With DFT (r2SCAN), we obtain for the (110) surface of LaZnAl (Pnma) (7.9 Å film) a mean distance to the nearest neighbour of 2.727 Å, a distance between the film's outermost nuclei of 6.878 Å and a shortest distance between two atoms of 2.492 Å. With r²SCAN+SOC, we obtain for SrRh₂ (101̄0) (No. 194) (4.7 Å thick film) a density of states within about 0.2 eV of the Fermi level of 1.102 states/eV per atom. With SG4, we obtain for La substituting for Sr in SrPdIn4 (P21/m) (1 in 4) a density of states within about 0.4 eV of the Fermi level of 0.387 states/eV per atom. With hybrid DFT (HSE06), we obtain for Y₅ScAl₄ (110) (No. 123) (10.1 Å thick film) a density of states within about 0.2 eV of the Fermi level of 0.553 states/eV per atom. With rev-vdW-DF2, we obtain for arsenic substituting for tellurium (9-fold site) in WSnS₂Te₂ (No. 8) (on 1 of 12 sublattice sites) (remark: doubtful: the cells may differ in a second way, such as a distortion that only some of them made, so their differences needn't come from the stated change) a density of states within about 0.4 eV of the Fermi level of 0.391 states/eV per atom. Calculations on the neutral platinum vacancy in Sc₄Pt₂AgCu (No. 166) (32-atom host supercell) with r²SCAN+SOC yield a density of states within about 0.4 eV of the Fermi level of 0.636 states/eV per atom. Calculations on neutral antisite niobium on the tungsten sublattice (next to 6 Ge and 4 Si) in Nb₂W₂Ge₃Si₅ (No. 25) (24-atom host supercell) with TM yield a density of states within about 0.4 eV of the Fermi level of 0.269 states/eV per atom. Calculations on neutral antisite tantalum on the vanadium sublattice in Ta₂VFe₃ (No. 166) (24-atom host supercell) with DFT (PBEsol) yield a density of states within about 0.4 eV of the Fermi level of 1.199 states/eV per atom, a spin polarisation near the Fermi level of -11.04 %, a net spin moment of the cell of 7.973 μB and a largest spin moment on one atom of 0.748 μB. Calculations on Ti₃FeRh₂ (101) (No. 123) (5.6 Å thick film) with DFT (r2SCAN) yield a computed band gap of 0.00 eV. Calculations on neutral antisite arsenic on the aluminum sublattice (next to 4 As) in In₃Al₂P₂As₃ (No. 44) (30 atoms per supercell, pure elements as reference) with WC (remark: doubtful: it includes the strain energy of another functional's geometry) yield a defect formation energy of 2.26 eV. Calculations on selenium substituting for phosphorus in Cu₂PS₄ (No. 121) (on 1 of 8 sublattice sites) with hybrid DFT (HSE06) (remark: doubtful: it relaxed to a cell whose proportions differ from the given one's by over 8%) yield a substitution energy of 2.56 eV. With DFT (PBEsol), we obtain for Hf₂NiCu₃Al₂ (112̄0) (No. 156) (6.2 Å thick film) a surface energy of 2.11 J/m2. Calculations on Ti3Au3Zn3AlGa2 (P-1) with DFT-LDA yield a density of states within about 0.4 eV of the Fermi level of 0.568 states/eV per atom. With DFT-LDA, we obtain for LaScI2Br2 (Pm) (remark: doubtful: it includes the strain energy of another functional's geometry) an energy of mixing from ScIBr and LaIBr in the P21/m structure of 27.09 meV/atom. Calculations on La₂AuP₂O (110) (No. 12) (8.0 Å thick film) with hybrid DFT (HSE06) yield a computed smallest direct gap of 1.001 eV. With DFT (r2SCAN), we obtain for silver substituting for lead in Ca₅Pb₃ (No. 193) (on 1 of 12 sublattice sites) a density of states within about 0.4 eV of the Fermi level of 0.484 states/eV per atom. With DFT (r2SCAN), we obtain for the (010) surface of Sr2ZnGa2 (C2/m) (9.4 Å film) a density of states within about 0.2 eV of the Fermi level of 0.565 states/eV per atom. With MACE-MPA-0 (machine-learned potential), we obtain for Zr3Pt2NiGe3 (Imm2) an energy of formation of -0.90 eV/atom. Calculations on MoIr₅RhGa (No. 47) with DFT (r2SCAN) yield a bulk modulus of 318 GPa. Calculations on neutral antisite gold on the arsenic sublattice in K₃Au₃As₂ (No. 166) (32 atoms per supercell, pure elements as reference) with DFT (PBEsol) yield a defect formation energy of 1.72 eV. With r²SCAN+rVV10, we obtain for zinc substituting for nickel in gamma′-Ni₃Al (No. 221) (on 1 of 24 sublattice sites) a substitution energy of 0.04 eV. Calculations on the neutral tellurium vacancy (next to 2 Cd and 2 Mg) in MgCd₂HgTe₄ (No. 38) (32 atoms per supercell, pure elements as reference) with DFT (PBEsol) yield a defect formation energy of 2.76 eV. Calculations on HfTa₂NbN₄ (112̄0) (No. 156) (7.5 Å thick film) with mBEEF yield a work function of 4.12 eV. Calculations on ScSnO₂ (112̄0) (No. 166) (4.8 Å thick film) with DFT (r2SCAN) yield a surface energy of 1.29 J/m2.